Computed values

According to DFT-r2SCAN, the Σ57 (227)[1-10] symmetric tilt grain boundary in CsCl-type RuAl has a largest interstitial void radius, measured to the nearest nucleus of 2.03 Å.
At the DFT-r2SCAN level, the asymmetric 48.9° grain boundary (1 -4 0)/(-10 -2 7) (Σ51) in fcc Ir shows a largest interstitial void radius (void center to nearest nucleus) of 2.29 Å.
At the DFT-r2SCAN level, the Σ21 (541)[-111] symmetric tilt grain boundary in diamond-cubic Si (remark: may depend on the cell's size) shows a largest interstitial void radius, measured to the nearest nucleus of 2.69 Å.
According to DFT-r2SCAN, the Σ5 (310)[001] symmetric tilt grain boundary in bcc Mo has a largest interstitial void radius, measured to the nearest nucleus of 2.19 Å.
According to DFT-r2SCAN, the Σ77 (645)[11-2] symmetric tilt grain boundary in fcc Al has a largest interstitial void radius, measured to the nearest nucleus of 2.34 Å.
According to DFT-r2SCAN, the Σ7 (321)[-111] symmetric tilt grain boundary in bcc Nb has a largest interstitial void radius, measured to the nearest nucleus of 2.04 Å.
According to DFT-r2SCAN, the (321) twin boundary in C11b MoSi2 has a largest interstitial void radius, measured to the nearest nucleus of 2.29 Å.
At the DFT-r2SCAN level, the Rh (fcc) Sigma 21 (4-21)/[11-2] symmetric tilt grain boundary shows a largest interstitial void radius, measured to the nearest nucleus of 2.19 Å.
At the DFT-r2SCAN level, Σ3 (11-1)/(-1-15)[1-10] asymmetric tilt grain boundary in fcc Cu (remark: a lower structure may exist) shows a largest interstitial void radius, measured to the nearest nucleus of 1.90 Å.
At the DFT-r2SCAN level, the asymmetric 52.2° grain boundary (5 -11 3)/(-5 -9 7) (Σ31) in CsCl-type NiAl (remark: may depend on the cell's size) shows a largest interstitial void radius (void center to nearest nucleus) of 2.12 Å.
According to DFT-r2SCAN, the Σ37 (610)[001] symmetric tilt grain boundary in CsCl-type IrAl has a largest interstitial void radius, measured to the nearest nucleus of 2.30 Å.
At the DFT-r2SCAN level, the Σ3 (112)[1-10] symmetric tilt grain boundary in bcc Ta shows a largest interstitial void radius, measured to the nearest nucleus of 1.90 Å.